Simulation summary

ZnAlGaO4 (Imma, No. 74)
functional: SCAN+rVV10
ΔE_mix vs. Fd-3m ZnGa2O4 and Fd-3m ZnAl2O4: 8.692 meV per atom

Zn2AlGa3O8 (R-3m, No. 166)
functional: HSE12s
remark: doubtful: it includes the strain energy of another functional's geometry
ΔE_mix vs. Fd-3m ZnGa2O4 and Fd-3m ZnAl2O4: 5.988 meV per atom